First-principles data

hexagonal InYCa (No. 194) / r²SCAN / volume: 29 Å³/atom
rhombohedral ScSbTe3 (No. 160) / r²SCAN+rVV10 / volume: 31 Å³/atom
orthorhombic Sn2ZrO6 (No. 60) / r²SCAN / volume: 12 Å³/atom
orthorhombic CuNdSrS3 (No. 62) / r²SCAN / volume: 23 Å³/atom